We ran PW6B95-D3(BJ)//ωB97X-D3(BJ) on the gas-phase ligand exchange Sc(Me-amd)3 + BH3 → ScH(Me-amd)2 + BH2N(C(CH3)(NCH3))(CH3) (Me-amd: N,N'-dimethylacetamidinate) (remark: not checked against measurements; a lower saddle may exist) and found that its relative enthalpy ΔH of the singlet TS in step 2 of 2 at 298 K (separated reactants as zero) is -0.3 kJ mol⁻¹.
We ran ωB97M-V//r2SCAN+rVV10 on the ligand transfer F* + AlCl(CH3)2 → CH3* + AlFCl(CH3), which hands CH3 to a top Mg atom (originally bonded to 5 F; already with 1 CH3 in place of as many F) on MgF2(110) (1.58 nm² cell) (remark: not checked against measurements; the ligand ends on another atom) and found that its E_rxn, isolated reactants to isolated products is 1.01 eV.
We ran r2SCAN on a Zn atom (bonded to 3 O and 1 H; to 4 O without the defect; 1.73 Å from the defect) at an O vacancy with one H 3.4 Å away (charge -1; as H on metal; the missing O was bonded to 3 In and 1 Zn; the metals nearest to the vacant site are In at 1.7 Å, Zn at 2.0 Å, Zn at 2.2 Å, Zn at 2.7 Å and Zn at 3.0 Å) in amorphous In-Zn-O with In:Zn = 1:3 (remark: not checked against measurements; a learned potential made the glass; it may ionize in a larger cell; metals trap two of the electrons, and in HSE06 such forms are almost never as stable as charge +1; without the cell's charged background, about 0.2 eV higher per unit of positive charge; with the core hole its sign may differ) and found that its Zn 1s BE shift (initial state only) vs. mean Zn BE of the defect-free film is 0.75 eV and its Zn 1s binding energy shift in the initial-state approximation, relative to the same atom without the defect is 0.59 eV.
When C on O's site next to a vacancy of O in HfO2 (space group Pca21) (charge +1, spin 1/2, on the O site with 4 Hf at a mean 2.18 Å and the O site with 4 Hf at a mean 2.18 Å, about C1 symmetry, nucleus: Hf with 6 O at 2.06 to 2.25 Å and 1 C at 2.32 Å, 2.32 Å from the atom with the most spin) is calculated with PBEsol on HSE06 geometries (remark: this charge is never the stable one; the electron may be partly the host's own), the Voronoi atomic spin population ρ is 0.043 electrons.